Simulation summary

1. vacuum-separated ZrO2 (001) slab containing 6 cation layers and constructed from the monoclinic structure (space group P21/c), 2×1 cell, bare, 1 Ce_Zr per 54 Å² cell, dopants in the middle layers: r²SCAN+rVV10 (remark: not checked against measurements) mean effective coordination number of Ce 6.7, mean bond length of Ce 2.285 Å, mean Bader charge of Ce 2.39 e, mean change in the bond vectors far from the dopants 0.07 Å